{"formula": "CoNi4Ru3", "sg": "P4/mmm", "xc": "PET-OMat-S (machine-learned potential)", "elastic stiffness c44 [GPa]": 156.4, "ν (Hill average)": 0.299, "longitudinal wave velocity of the polycrystalline aggregate [km/s]": 5.926, "transverse elastic wave velocity in the polycrystal [km/s]": 3.175, "Debye temperature (elastic) [K]": 461.1}
{"formula": "Pb2S4SnZn", "sg": "R-3m", "xc": "TM", "density of states N(E) averaged over approximately EF ± 0.2 eV [states/eV per atom]": 0.025}
{"formula": "Sb4Se3", "sg": "R-3m", "xc": "rev-vdW-DF2", "atomic volume [Å³/atom]": 28.3}
{"formula": "OTi2", "sg": "P4_2/mnm", "xc": "HISS", "atomic volume [Å³/atom]": 11.9}